Simulation summary

HSE gives free carriers (electrons) in SmOBr in P4/nmm a Seebeck coefficient (1e+18 cm⁻³ doping, 600 K) of -561 μV/K, a Seebeck coefficient (1e+19 cm⁻³ doping, 600 K) of -366 μV/K, a Seebeck coefficient (1e+20 cm⁻³ doping, 600 K) of -198 μV/K and a Seebeck coefficient (1e+21 cm⁻³ doping, 600 K) of -144 μV/K.

r2SCAN + SOC predicts that free carriers (electrons) in Bi$_{2}$O$_{2}$(SO$_{4}$) in C2/c has a Seebeck coefficient (1e+18 cm⁻³ doping, 600 K) of -637 μV/K, a Seebeck coefficient (1e+19 cm⁻³ doping, 600 K) of -439 μV/K, a Seebeck coefficient (1e+20 cm⁻³ doping, 600 K) of -250 μV/K and a Seebeck coefficient (1e+21 cm⁻³ doping, 600 K) of -111 μV/K.

r2SCAN + SOC gives free carriers (electrons) in trigonal Ge$_{2}$Sb$_{2}$Te$_{5}$ (remark: The undoped crystal's own electrons and holes change the coefficient by 10 μV/K or more up to 10¹⁹ per cm³ at 300 K, up to 10²⁰ at 600 K and up to 10²¹ at 900 K, and the second set's often at heavier doping and lower temperature too. Those values, of which some even have their sign reversed, hang on the gap, and on giving electrons and holes the same relaxation time. r2SCAN usually makes a gap too narrow. HSE06 gives these bands a gap of 0.09 eV) a Seebeck coefficient (1e+18 cm⁻³ doping, 600 K) of 16 μV/K, a Seebeck coefficient (1e+19 cm⁻³ doping, 600 K) of 1 μV/K, a Seebeck coefficient (1e+20 cm⁻³ doping, 600 K) of -116 μV/K and a Seebeck coefficient (1e+21 cm⁻³ doping, 600 K) of -78 μV/K.

r2SCAN + SOC gives free carriers (electrons) in W$_{3}$MoSe$_{8}$ in P-6m2 (remark: The undoped crystal's own electrons and holes change the coefficient by 10 μV/K or more up to 10¹⁸ per cm³ at 900 K, and the second set's often at heavier doping and lower temperature too. Those values hang on the gap, and on giving electrons and holes the same relaxation time. r2SCAN usually makes a gap too narrow. HSE06 gives these bands a gap of 1.31 eV) a Seebeck coefficient (1e+18 cm⁻³ doping, 600 K) of -672 μV/K, a Seebeck coefficient (1e+19 cm⁻³ doping, 600 K) of -474 μV/K, a Seebeck coefficient (1e+20 cm⁻³ doping, 600 K) of -279 μV/K and a Seebeck coefficient (1e+21 cm⁻³ doping, 600 K) of -107 μV/K.